{"formula": "CuErPbSe3", "sg": "Pnma", "xc": "DFT (r2SCAN)", "phonon cut-off frequency ν_max [cm-1]": 203, "average phonon frequency ⟨ω⟩ [cm-1]": 110, "equivalent Debye temperature for the first phonon frequency moment [K]": 212, "largest frequency gap in the phonon band structure [cm-1]": 0, "energy of zero-point lattice vibrations [meV atom⁻¹]": 20.5, "specific isochoric heat capacity cv at T = 298 K [J g⁻¹ K⁻¹]": 0.216}
{"formula": "Ni20Ga3B6", "sg": "Fm-3m", "xc": "DFT (r2SCAN)", "phonon cut-off frequency ν_max [cm-1]": 579, "average phonon frequency ⟨ω⟩ [cm-1]": 274, "equivalent Debye temperature for the first phonon frequency moment [K]": 525, "largest frequency gap in the phonon band structure [cm-1]": 166, "energy of zero-point lattice vibrations [meV atom⁻¹]": 50.9, "specific isochoric heat capacity cv at T = 298 K [J g⁻¹ K⁻¹]": 0.424}
{"formula": "As2Ba2OSr2", "sg": "I4/mmm", "xc": "r2SCAN+rVV10", "phonon cut-off frequency ν_max [cm-1]": 422, "highest LO phonon frequency at Γ [cm-1]": 362, "average phonon frequency ⟨ω⟩ [cm-1]": 133, "equivalent Debye temperature for the first phonon frequency moment [K]": 255, "largest frequency gap in the phonon band structure [cm-1]": 70, "energy of zero-point lattice vibrations [meV atom⁻¹]": 24.7}
{"formula": "TlSb3F18", "sg": "P-3", "xc": "r2SCAN+rVV10", "phonon cut-off frequency ν_max [cm-1]": 720, "highest LO phonon frequency at Γ [cm-1]": 720, "average phonon frequency ⟨ω⟩ [cm-1]": 301, "equivalent Debye temperature for the first phonon frequency moment [K]": 578, "largest frequency gap in the phonon band structure [cm-1]": 64, "energy of zero-point lattice vibrations [meV atom⁻¹]": 56.0}